DFT results

We ran DFT (LDA) on a neutral Al vacancy in V3Al in Fm-3m (32-atom cell) (remark: doubtful: the average over energy may be far from the value at the Fermi level itself, and can even change the other way) and found that its DOS near E<sub>F</sub> (about ±0.4 eV) is 1.184 states/eV per atom.

We ran DFT-HSE06 on AgBr3Mn (110) in C2/m, no. 12 (11.5 Å film) and found that its γ<sub>surf</sub> is 0.1 J/m².

When a (100) slab of Mo<sub>5</sub>W<sub>7</sub> in C2/m (6.7 Å film) is calculated with DFT-HSE06, the theoretical E<sub>gap</sub> is 0.0 eV.

When CrBO<sub>4</sub> in I-4 is calculated with SevenNet-l3i5 (machine-learned potential), the polycrystalline shear modulus in the Voigt-Reuss-Hill approximation is 11.52 GPa, the polycrystalline Young's modulus (Hill) is 30.35 GPa, the elastic stiffness constant C<sub>11</sub> is 57.15 GPa, the elastic stiffness constant C<sub>12</sub> is -7.21 GPa, the elastic stiffness constant C<sub>13</sub> is 22.43 GPa and the elastic stiffness constant C<sub>33</sub> is 85.89 GPa.

We ran BEEF-vdW on an In-for-Al substitution (site 1 of 7) in Al<sub>7</sub>GaN<sub>7</sub>As in Pm (1 in 14) and found that its theoretical HOMO-LUMO gap is 0.000 eV.

When a neutral La-on-Pt antisite (site 1 of 3) in La2Pt4GeSi3 in P-4m2 (30-atom cell) is calculated with optB88-vdW, the DOS near E<sub>F</sub> (about ±0.4 eV) is 0.446 states/eV per atom.

When B substituting for Ga (site 1 of 3) in In3Ga3PSb5 in Cm (11.1% B) is calculated with DFT-HSE06, the theoretical largest E<sub>g</sub> near the Fermi energy is 0.545 eV and the theoretical HOMO-LUMO gap is 0.545 eV.

When P substituting for Te in ScTeSe in Cmcm (25% P) is calculated with DFT (LDA), the DOS near E<sub>F</sub> (about ±0.4 eV) is 0.243 states/eV per atom.

We ran DFT-r2SCAN on a (001) slab of MnSb<sub>2</sub> in Pa-3 (12.9 Å film) (remark: doubtful) and found that its work function φ is 4.2 eV.

When a (11-20) slab of InCuAgPd<sub>2</sub> in R3m (4.3 Å film) is calculated with DFT-r2SCAN, the DOS near E<sub>F</sub> (about ±0.2 eV) is 0.616 states/eV per atom.

We ran rVV10 on SnS in Cmc2<sub>1</sub> and found that its E<sub>f</sub> is -0.6 eV/atom. Experiment gives SnS (Pnma) a formation enthalpy of -24 kcal/mol (298 K).

When a H-for-O substitution in akimotoite (MgSiO<sub>3</sub>) (1 in 42) is calculated with SevenNet-0 (machine-learned potential), the substitutional energy is 5.0 eV.

We ran PBEsol+D3(BJ) on a P-for-As substitution in β-As<sub>2</sub>Te<sub>3</sub> (1 in 14) (remark: doubtful: it includes the strain energy of another functional's geometry) and found that its substitutional energy is 0.8 eV.

We ran r2SCAN+rVV10 on a neutral Ni-on-Zn antisite in HfNi2ZnAl4 in I4/mmm (32-atom cell, from the pure elements) and found that its E<sub>f</sub> is 0.4 eV.

When a (100) slab of Nb<sub>2</sub>CaSrO<sub>6</sub> in I-42m (8.4 Å film) is calculated with DFT-HSE06, the work function φ is 2.6 eV.

We ran DFT-HSE06 on a (010) slab of PtIr<sub>5</sub> in Cmmm (5.8 Å film) and found that its work function φ is 5.6 eV.

We ran DFT-HSE06 on a (100) slab of Ga<sub>2</sub>IrTi<sub>5</sub> in I4/mmm (9.0 Å film) and found that its work function φ is 4.6 eV.

When an ultrathin sheet of CoTeBr in C2/m (3 layers) is calculated with rVV10, the E<sub>vac</sub> − E<sub>VBM</sub> is 5.1 eV.

When a Ge-for-Al substitution (site 5 of 5) in Al<sub>5</sub>GaIn<sub>2</sub>As<sub>8</sub> in Pm (1 in 10) is calculated with DFT-HSE06, the theoretical largest E<sub>g</sub> near the Fermi energy is 0.908 eV and the theoretical HOMO-LUMO gap is 0.000 eV.

We ran PBEsol+DMFT on a Hf-for-Er substitution in Mn<sub>2</sub>ErSi<sub>2</sub> in I4/mmm (1 in 5) and found that its largest persistent d-electron local moment in the paramagnet is 1.913 μ_B and its largest instantaneous d-electron local moment is 2.577 μ_B.

We ran PET-MAD-S 1.6 (machine-learned potential) on TiZrHfN<sub>2</sub> in Cm and found that its polycrystalline shear modulus in the Voigt-Reuss-Hill approximation is 119.1 GPa, its polycrystalline Young's modulus (Hill) is 295.0 GPa, its Γ-point frequency of the computational cell's topmost phonon branch is 594.9 cm-1, its Zr<sub>2</sub>TiN<sub>2</sub>–Hf<sub>2</sub>TiN<sub>2</sub> mixing energy (C2/m endmembers as reference) is 0.664 meV atom⁻¹, its Poisson's ratio ν<sub>H</sub> in the Hill approximation is 0.238 and its speed of sound (longitudinal, polycrystalline) is 6.335 km/s.

When neutral B on the Pd site in PdRh<sub>2</sub>MgB in P4/mmm (30-atom cell, from the pure elements) is calculated with OFR2 (remark: doubtful: it includes the strain energy of another functional's geometry), the E<sub>f</sub> is 0.2 eV.

We ran r2SCAN+D4 on a P-for-O substitution (site 3 of 3) in MgSeO<sub>4</sub> in Pnma (1 in 32) and found that its substitutional energy is 5.2 eV.

We ran DFT-PBEsol on a (110) slab of RhLaGe in C2/m (8.2 Å film) and found that its work function φ is 4.1 eV.